First-principles data

r2SCANh predicts that Ag2CuSbS4 (I-42m, tetragonal) has a ΔEf of -0.23 eV per atom.

r2SCAN predicts that Rh3Cu2Sb (P-3m1, trigonal) (remark: +1.19 eV on another face) has a r2SCAN-calculated ΔΔE_ads(H − S) of 1.47 eV.

r2SCAN+rVV10 gives a neutral missing Bi atom (V_{Bi}) in Bi2SbSe3 (P-3m1, trigonal) (Bi-rich) a defect formation enthalpy ΔHf of 1.38 eV.

r2SCAN+rVV10 gives Ag16Sn7TcSe16S8 (Pm, monoclinic) an average volume per atom of 25.7 Å^3/atom.

HSE06 predicts that CdTi(BO3)2 (R-3, rhombohedral) has a calculated Eg (direct) of 4.66 eV, a calculated energy gap including spin-orbit interaction of 4.51 eV, a calculated density of 4.57 g/cc and a formation energy ΔEcp relative to the most competing phases of 19 meV atom⁻¹.

derived from HSE06, and from the study of self-trapping (r2SCAN, with the carrier's self-interaction removed), with any spin-orbit correction predicts that ZrTi2O6 (P1, triclinic) has a calculated self-trapped electron level above the VBM (any SOC correction included in the gap) of 3.21 eV.

a search for surface states (r2SCAN) predicts that orthorhombic ZnSiN2 (Pna21) has a calculated Eg(surface) of 2.49 eV.

r2SCAN predicts that MgCo16Ru47 (Cm) has a compression modulus of 279 GPa.